r2SCAN+rVV10 gives H2O adsorbed on a full inhibitor layer of (dimethylamino)trimethylsilane (bound by SiMe3(NMe2) + H* → SiC3H9* + C2H7N; 2.5 per nm²) on disordered RuO2 layer on Ru(0001), with 3.8 OH per nm² (a model of ruthenium's native oxide) (1.57 nm² cell) (remark: one patch of a glass that a learned potential made) a shortest distance from the molecule's O to the surface's Ru of 2.13 angstrom, a shortest distance from the molecule's H to the surface's O of 1.49 angstrom, a relative lengthening of the molecule's most elongated O-H bond upon adsorption of 6 % and a Bader net charge of the adsorbate of 0.11 e.